With r2SCAN shifted to the HSE06 gap, we obtain for Os$_{2}$RbCs$_{3}$O$_{8}$ (#164) a calculated offset of the absorption onset above the band gap of 0.04 eV, a direct absorption edge (α = 10 μm⁻¹) of 3.42 eV, a 589 nm absorption coefficient due to k-conserving transitions of 0.00 per μm and a maximum theoretical PV efficiency for a 0.5-micrometer-thick absorber (direct absorption only) of 7.5 %. With r2SCAN shifted to the HSE06 gap, we obtain for Na2Al2As3 (P21/c) a calculated offset of the absorption onset above the band gap of 0.13 eV, a direct absorption edge (α = 10 μm⁻¹) of 2.88 eV, a 589 nm absorption coefficient due to k-conserving transitions of 2.1 per μm and a maximum theoretical PV efficiency for a 0.5-micrometer-thick absorber (direct absorption only) of 21.6 %. Calculations on NpCm$_{2}$O$_{6}$ (#164) with r2SCAN shifted to the HSE06 gap yield a calculated offset of the absorption onset above the band gap of 0.00 eV, a direct absorption edge (α = 10 μm⁻¹) of 2.02 eV, a 589 nm absorption coefficient due to k-conserving transitions of 22 per μm and a maximum theoretical PV efficiency for a 0.5-micrometer-thick absorber (direct absorption only) of 23.0 %. With r2SCAN shifted to the HSE06 gap, we obtain for RhPbIO$_{6}$ (#149) a calculated offset of the absorption onset above the band gap of 0.53 eV, a direct absorption edge (α = 10 μm⁻¹) of 3.17 eV, a 589 nm absorption coefficient due to k-conserving transitions of 0.00 per μm and a maximum theoretical PV efficiency for a 0.5-micrometer-thick absorber (direct absorption only) of 3.7 %. Calculations on NaKS$_{2}$ (#189) with r2SCAN+rVV10 shifted to the HSE06 gap yield a calculated offset of the absorption onset above the band gap of 2.06 eV, a direct absorption edge (α = 10 μm⁻¹) of 5.19 eV, a 589 nm absorption coefficient due to k-conserving transitions of 0.00 per μm and a maximum theoretical PV efficiency for a 0.5-micrometer-thick absorber (direct absorption only) of 1.7 %. With r2SCAN+rVV10 shifted to the HSE06 gap, we obtain for C$_{6}$H$_{16}$Cl$_{2}$CuN$_{8}$O$_{2}$S$_{2}$ (#14) a calculated offset of the absorption onset above the band gap of 0.09 eV, a direct absorption edge (α = 10 μm⁻¹) of 3.75 eV, a 589 nm absorption coefficient due to k-conserving transitions of 0.00 per μm and a maximum theoretical PV efficiency for a 0.5-micrometer-thick absorber (direct absorption only) of 4.6 %. With r2SCAN+rVV10 shifted to the HSE06 gap, we obtain for LaBaS$_{2}$F (#129) a calculated offset of the absorption onset above the band gap of 1.77 eV, a direct absorption edge (α = 10 μm⁻¹) of 3.53 eV, a 589 nm absorption coefficient due to k-conserving transitions of 0.47 per μm and a maximum theoretical PV efficiency for a 0.5-micrometer-thick absorber (direct absorption only) of 10.4 %. Calculations on tetragonal Rb4KCu3F12 (#139) with r2SCAN shifted to the HSE06 gap yield a calculated offset of the absorption onset above the band gap of 0.00 eV, a direct absorption edge (α = 10 μm⁻¹) of 1.98 eV and a maximum theoretical PV efficiency for a 0.5-micrometer-thick absorber (direct absorption only) of 23.9 %. Calculations on ZnBa$_{3}$Si$_{2}$ (#14) with r2SCAN shifted to the HSE06 gap yield a calculated offset of the absorption onset above the band gap of 0.16 eV, a direct absorption edge (α = 10 μm⁻¹) of 1.29 eV, a 589 nm absorption coefficient due to k-conserving transitions of 40 per μm and a maximum theoretical PV efficiency for a 0.5-micrometer-thick absorber (direct absorption only) of 24.0 %. Calculations on HgMgTe$_{2}$ (#15) with r2SCAN+rVV10 shifted to the HSE06 gap yield a calculated offset of the absorption onset above the band gap of 0.32 eV, a direct absorption edge (α = 10 μm⁻¹) of 2.49 eV, a 589 nm absorption coefficient due to k-conserving transitions of 0.00 per μm and a maximum theoretical PV efficiency for a 0.5-micrometer-thick absorber (direct absorption only) of 14.7 %. Calculations on Sr2CaSbN (P4/mmm) with r2SCAN+rVV10 shifted to the HSE06 gap yield a calculated offset of the absorption onset above the band gap of 0.11 eV, a direct absorption edge (α = 10 μm⁻¹) of 2.27 eV, a 589 nm absorption coefficient due to k-conserving transitions of 6.1 per μm and a maximum theoretical PV efficiency for a 0.5-micrometer-thick absorber (direct absorption only) of 23.6 %. Calculations on AuRbPo (#51) with r2SCAN+rVV10 shifted to the HSE06 gap yield a calculated offset of the absorption onset above the band gap of 0.31 eV and a direct absorption edge (α = 10 μm⁻¹) of 1.88 eV. With r2SCAN shifted to the HSE06 gap, we obtain for AuO (P21/c) a calculated offset of the absorption onset above the band gap of 0.38 eV, a direct absorption edge (α = 10 μm⁻¹) of 1.60 eV, a 589 nm absorption coefficient due to k-conserving transitions of 10 per μm and a maximum theoretical PV efficiency for a 0.5-micrometer-thick absorber (direct absorption only) of 21.2 %. Calculations on Ag5CrBr8 (Cmmm) with r2SCAN+U+rVV10 shifted to the HSE06 gap yield a calculated offset of the absorption onset above the band gap of 0.27 eV, a direct absorption edge (α = 10 μm⁻¹) of 2.63 eV, a 589 nm absorption coefficient due to k-conserving transitions of 1.5 per μm and a maximum theoretical PV efficiency for a 0.5-micrometer-thick absorber (direct absorption only) of 18.8 %. With r2SCAN+rVV10 shifted to the HSE06 gap, we obtain for C$_{16}$H$_{9}$N$_{3}$O$_{2}$S$_{2}$ (#4) a calculated offset of the absorption onset above the band gap of 0.05 eV, a direct absorption edge (α = 10 μm⁻¹) of 2.29 eV, a 589 nm absorption coefficient due to k-conserving transitions of 0.00 per μm and a maximum theoretical PV efficiency for a 0.5-micrometer-thick absorber (direct absorption only) of 17.5 %. Calculations on K2Li2NpSe4 (C2/m) with r2SCAN+rVV10 shifted to the HSE06 gap yield a calculated offset of the absorption onset above the band gap of 0.17 eV, a direct absorption edge (α = 10 μm⁻¹) of 3.01 eV, a 589 nm absorption coefficient due to k-conserving transitions of 0.00 per μm and a maximum theoretical PV efficiency for a 0.5-micrometer-thick absorber (direct absorption only) of 12.2 %.